Ba3SrBr4I4 (I4mm) was studied in optB86b-vdW (remark: doubtful: it includes the strain energy of another functional's geometry), where its energy of mixing from BaBrI and SrBrI in the P4/nmm structure equals 3.392 meV/atom.
6H-SiC (P63mc) (+2.4% biaxial strain in the (0001) plane, other dimensions held) was studied in DD-PBE0, where its calculated smallest direct gap equals 4.052 eV. Experimentally, unstrained SiC (cubic, F-43m) has a smallest direct gap of 6.0 eV (300 K).
Within PET-OMat-S (machine-learned potential), Ag1 La1 Sb2 (P4/nmm, tetragonal) is found to have a volume of 26.8 Å³/atom.
Cu2 In1 (I4/mmm, tetragonal) was studied in DFT-PBEsol, where its volume equals 14.5 Å³/atom.
Within rev-vdW-DF2, Bi2 La1 Y1 (R-3m, rhombohedral) ((10-10) plane strained biaxially by +0.5%) is found to have a density of states within about 0.2 eV of the Fermi level of 0.151 states/eV per atom and a mean Fermi velocity of 5.432 10⁵ m/s.
Within HISS, S4 Sn1 Ti1 (P3m1, trigonal) ((0001) plane strained biaxially by -3%, remaining dimensions unchanged) is found to have a calculated band gap of 1.25 eV.
Within MACE-MPA-0 (machine-learned potential), ordered Cd0.75Zn0.25Se0.25Te0.75 (Cm, monoclinic) is found to have a formation energy of -0.51 eV/atom.
In1 Sc2 Zn1 (Fm-3m, cubic) was studied in HSEsol, where its density of states within about 0.2 eV of the Fermi level equals 0.514 states/eV per atom and its mean Fermi velocity equals 4.193 10⁵ m/s.
Within DFT (LDA), Lu2InGaN4 (Amm2) is found to have a mean electron effective mass of 0.24 m_e.
Ag4 Sc1 Y1 (C2/m, monoclinic) ((010) plane strained biaxially by +1.5%) was studied in SevenNet-0 (machine-learned potential) (remark: without LO-TO splitting), where its highest zone-center phonon frequency equals 202 cm-1.
Within DFT (LDA), Pd1 Te4 Ti1 (P-3m1, trigonal) (keeping the PtPdTe4 lattice) (remark: doubtful: the average over energy may be far from the value at the Fermi level itself, and can even change the other way) is found to have a density of states within about 0.2 eV of the Fermi level of 0.761 states/eV per atom.
Within DFT-r2SCAN, Co1 Ni3 (R-3m, rhombohedral) is found to have a lowest optical phonon at the zone centre (negative if imaginary) of 106.1 cm⁻¹.